{"formula": "monoclinic Pb3Ge7", "sg": "Cm", "case": "in the unit cell of Sn3Ge7", "xc": "optB88-vdW", "density of states within about 0.2 eV of the Fermi level [states/eV per atom]": 0.101}
{"formula": "orthorhombic Cd3SeTe2", "sg": "Imm2", "xc": "r²SCAN", "remark": "doubtful: it includes the strain energy of another functional's geometry", "formation energy [eV/atom]": -0.62}
{"formula": "trigonal selenium", "case": "under an applied pressure of 6 GPa", "xc": "PBE+D3", "lowest optical phonon at the zone centre (negative if imaginary) [cm⁻¹]": 139.9}
{"formula": "monoclinic GaTaTe4", "sg": "P2/m", "xc": "HSE", "calculated band gap [eV]": 0.00}
{"formula": "Zn2SnGeO6", "sg": "R3", "case": "-1% uniaxial strain along [0001]", "xc": "SevenNet-0 (machine-learned potential)", "volume [Å³/atom]": 11.1}
{"formula": "orthorhombic HfZrNb2O8", "sg": "C222", "xc": "SevenNet-l3i5 (machine-learned potential)", "lowest optical phonon at the zone centre (negative if imaginary) [cm⁻¹]": 81.18}
{"formula": "orthorhombic zirconia (ZrO2)", "sg": "Ccce", "case": "in the unit cell of TiO2", "xc": "optB88-vdW", "remark": "doubtful", "hole mass (harmonic mean over directions) [m_e]": 1.069}
{"formula": "hexagonal PbZnBiCl", "sg": "P-6m2", "case": "+1% isotropic strain within the (0001) plane", "xc": "DFT-LDA", "density of states within about 0.2 eV of the Fermi level [states/eV per atom]": 0.264}
{"formula": "monoclinic Sc3AlN4", "sg": "Pm", "case": "in the unit cell of In3AlN4", "xc": "optB86b-vdW", "hole mass (harmonic mean over directions) [m_e]": 2.466}
{"formula": "orthorhombic Cr3GaB4", "sg": "Pmmm", "case": "+3.6% biaxial (001) strain at constant perpendicular cell length", "xc": "DFT-LDA", "density of states within about 0.2 eV of the Fermi level [states/eV per atom]": 0.617}
{"formula": "Zn6SSe3Te2", "sg": "P3m1", "case": "at 4.5 GPa", "xc": "PW91", "hole mass (harmonic mean over directions) [m_e]": 0.245}
{"formula": "β-quartz silica", "xc": "vdW-DF-C09", "remark": "doubtful: it includes the strain energy of another functional's geometry", "energy relative to the P21 structure [meV/atom]": -33.04}
{"formula": "orthorhombic Sr2ZrTiO6", "sg": "Amm2", "xc": "r2SCAN+rVV10", "calculated band gap [eV]": 2.76}
{"formula": "bcc silicon", "xc": "SCC-DFTB (tight binding)", "remark": "doubtful: it includes the strain energy of another functional's geometry", "energy relative to the Pm-3m structure [meV/atom]": 524.8}
{"formula": "trigonal Ga2ScB3As6", "sg": "P3m1", "xc": "DFT-LDA", "density of states within about 0.4 eV of the Fermi level [states/eV per atom]": 0.465}
{"formula": "orthorhombic W2TeMoO12", "sg": "Pmmm", "xc": "GGA-PBEsol", "volume [Å³/atom]": 13.7}
{"formula": "MoOsSe2Te2", "sg": "P2/m", "xc": "MACE-MPA-0 (machine-learned potential)", "lowest optical phonon at the zone centre (negative if imaginary) [cm⁻¹]": 54.35}
{"formula": "spinel zinc indate", "case": "+0.5% isotropic strain within the (001) plane", "xc": "GGA-PBE", "density [g/cm³]": 6.396, "mean distance to the nearest neighbour [Å]": 2.102, "shortest distance from O to its first shell of neighbours [Å]": 2.061, "longest distance from O to its first shell of neighbours [Å]": 2.215, "strain normal to the (001) plane [%]": -0.539}
{"formula": "orthorhombic PbSnSSe", "sg": "Amm2", "xc": "rev-vdW-DF2", "calculated band gap [eV]": 0.67}
{"formula": "monoclinic scandium oxide", "xc": "r²SCAN", "remark": "doubtful: it includes the strain energy of another functional's geometry", "energy relative to the R-3c structure [meV/atom]": 29.58}
{"formula": "CsHgAs3O6", "sg": "R3", "case": "+2% biaxial strain in the (0001) plane", "xc": "TPSS", "remark": "doubtful", "electron effective mass [m_e]": 1.13}
{"formula": "Pd2Ge", "sg": "P63/mmc", "xc": "rev-vdW-DF2", "calculated band gap [eV]": 0.00}
{"formula": "orthorhombic HfNiSi2", "sg": "Pmn21", "case": "+2.25% isotropic strain within the (001) plane", "xc": "GGA-PBE", "density of states within about 0.2 eV of the Fermi level [states/eV per atom]": 0.299}
{"formula": "rhombohedral Au3Cu3Sn2", "sg": "R-3m", "xc": "MACE-MPA-0 (machine-learned potential)", "remark": "without LO-TO splitting", "highest zone-center phonon [cm-1]": 140}